First-principles data

Within r2SCAN+rVV10, the etch step (*Ge)2(*SiH)SiH + H(g) → (*Ge)2SiH2 + *SiH• (H• breaking the Si-Si dimer bond; Ge in place of two of the site's Si neighbours) on mono-H-terminated Si(100)-(2×1) (one H bonded to each dimer atom) (1.18 nm² supercell) is found to have a zero-point energy correction to the reaction energy, from separated reactants to product of 0.17 eV. The reaction I* + H* → HI(g) (recombinative desorption) at two top atoms that surface each other across a trough (Si-I and Ge-H) on Si(110) surface with its remaining dangling bonds terminated by H (1.25 nm² supercell) was studied in r2SCAN+rVV10, where its zero-point vibrational contribution to the energy of reaction to the separated products equals -0.09 eV.